Simulation summary

orthorhombic TiSi (titanium silicide) (Cmmm, No. 65) by PET-OMat-S (machine-learned potential) (remark: without LO-TO splitting) → top zone-centre optical mode 369 cm^-1
tetragonal Pb2ZrTiO6 (lead zirconium titanium oxide) (P4mm, No. 99) by PBEsol (remark: without LO-TO splitting) → top zone-centre optical mode 764 cm^-1
monoclinic HfSe2SnTe2 (C2, No. 5) by PBE (remark: without LO-TO splitting) → top zone-centre optical mode 226 cm^-1
rhombohedral Au3AgSn4 intermetallic (R3, No. 146) by PET-OMAD-S (machine-learned potential) (remark: without LO-TO splitting) → top zone-centre optical mode 142 cm^-1